DFT results

We ran BEEF-vdW on rev-vdW-DF2 geometries on an ordered monolayer of the silanetriol C12H25F3O3Si (O-H* + R-Si(OH)3 → O-Si(OH)2R* + H2O, R = 12,12,12-trifluorododecyl) on α-quartz SiO2(0001) with 9.7 geminal silanols per nm² (3.25 molecules per nm², 2 per cell) (remark: not checked against measurements; the silanes aren't cross-linked) and found that its reaction energy per molecule (from the uncoated surface and the gas, negative if favourable) is -1.11 eV.
We ran rev-vdW-DF2 on an ordered monolayer of the thiol C12H10S (R-SH → RS* + ½ H2, R = biphenyl-4-yl) on bare Mo(110) surface (packing density 4.09 molecules/nm², 2 per supercell) (remark: not checked against measurements) and found that its reaction energy per molecule (from the uncoated surface and the gas, negative if favourable) is -3.10 eV, its reaction energy per area (from the uncoated surface and the gas, negative if favourable) is -12.7 eV/nm² and its work function of the uncoated surface is 4.84 eV.
When an ordered monolayer of the thiol C7H8S (R-SH → RS* + ½ H2, R = benzyl) on bare W(110) (3.54 molecules per nm², 1 per cell) is calculated with BEEF-vdW on rev-vdW-DF2 geometries (remark: not checked against measurements), the reaction energy per molecule (from the uncoated surface and the gas, negative if favourable) is -2.41 eV and the work function of the uncoated surface is 5.06 eV.
We ran BEEF-vdW on rev-vdW-DF2 geometries on an ordered monolayer of the thiol C12H23F3S (R-SH → RS* + H*, R = 12,12,12-trifluorododecyl, H* on a surface anion) on bare Cu2O(111) (2.15 molecules per nm², 2 per cell) (remark: not checked against measurements; a non-stoichiometric surface may be more stable; includes a rearrangement of the surface) and found that its reaction energy per molecule (from the uncoated surface and the gas, negative if favourable) is -2.40 eV.
We ran optB88-vdW on rev-vdW-DF2 geometries on an ordered monolayer of the thiol C12H23F3S (R-SH → RS* + ½ H2, R = 12,12,12-trifluorododecyl) on bare Cu(100) (4.51 molecules per nm², 2 per cell) (remark: not checked against measurements; without the metal adatoms that real thiolates bind) and found that its reaction energy per molecule (from the uncoated surface and the gas, negative if favourable) is -2.80 eV.
We ran r2SCAN+rVV10 on rev-vdW-DF2 geometries on an ordered monolayer of the phosphonic acid C4H11O3P (R-PO(OH)2 → RPO3H* + H*, R = butyl, H* on a surface anion) on bare α-Al2O3(0001) (3.41 molecules per nm², 2 per cell) (remark: not checked against measurements; protons moved, so the layer isn't quite the equation's product; includes a rearrangement of the surface) and found that its reaction energy per molecule (from the uncoated surface and the gas, negative if favourable) is -4.07 eV.
When an ordered monolayer of the phosphonic acid C12H27O3P (R-PO(OH)2 → RPO3* + H2, R = dodecyl) on bare Au(111) surface (packing density 3.43 molecules/nm², 1 per supercell) is calculated with r2SCAN+rVV10 on rev-vdW-DF2 geometries (remark: not checked against measurements; without the herringbone reconstruction), the reaction energy per molecule (from the uncoated surface and the gas, negative if favourable) is 0.28 eV and the work function of the uncoated surface is 5.28 eV.
When an ordered monolayer of the alcohol C8H18O (R-OH → RO* + ½ H2, R = octyl) on bare Ru(0001) surface (packing density 3.97 molecules/nm², 1 per supercell) is calculated with optB88-vdW on rev-vdW-DF2 geometries (remark: not checked against measurements), the reaction energy per molecule (from the uncoated surface and the gas, negative if favourable) is -1.58 eV.
When an ordered monolayer of the carboxylic acid C12H24O2 (R-COOH → RCOO* + H*, R = undecyl, H* on a surface anion) on clean (101) facet of anatase-phase TiO₂ (packing density 3.45 molecules/nm², 2 per supercell) is calculated with optB88-vdW on rev-vdW-DF2 geometries (remark: not checked against measurements), the reaction energy per molecule (from the uncoated surface and the gas, negative if favourable) is -2.56 eV.
When an ordered monolayer of the phosphonic acid C8H19O3P (R-PO(OH)2 → RPO3H* + H*, R = octyl, H* on a surface anion) on bare monoclinic WO3(001) (3.69 molecules per nm², 2 per cell) is calculated with optB88-vdW on rev-vdW-DF2 geometries (remark: not checked against measurements; protons moved, so the layer isn't quite the equation's product), the reaction energy per molecule (from the uncoated surface and the gas, negative if favourable) is -2.89 eV.
When an ordered monolayer of the amine C18H39N (R-NH2 → RNH2*, R = octadecyl) on bare (1̄11)-oriented monoclinic ZrO₂ surface (packing density 4.51 molecules/nm², 2 per supercell) is calculated with r2SCAN+rVV10 on rev-vdW-DF2 geometries (remark: not checked against measurements), the reaction energy per molecule (from the uncoated surface and the gas, negative if favourable) is -2.54 eV.
We ran optB88-vdW on rev-vdW-DF2 geometries on an ordered monolayer of the sulfonic acid C8H18O3S (R-SO3H → RSO3* + ½ H2, R = octyl) on bare Co(0001) surface (packing density 3.17 molecules/nm², 1 per supercell) (remark: not checked against measurements) and found that its reaction energy per molecule (from the uncoated surface and the gas, negative if favourable) is -2.21 eV.